Calculated properties

[HSE06] tetragonal (P42/nmc) Hf0.5Zr0.5O2 with Al on 12.5% of the cation sites and Ta on 12.5% of the cation sites, stress-free, one quasi-random Hf12Zr12Al4Ta4O64 cell (remark: not checked against measurements; the tetragonal cell is distorted, and is tetragonal only on average): mean optical dielectric constant = 4.41